Task: estimate the r²SCAN result for Cu2HgAl2S5 (Cm) (Cm order with 53% unlike pairs) (remark: doubtful: it includes the strain energy of another functional's geometry).
Answer: total energy minus that of the Cm configuration in which 68% of pairs are unlike 57.59 meV/atom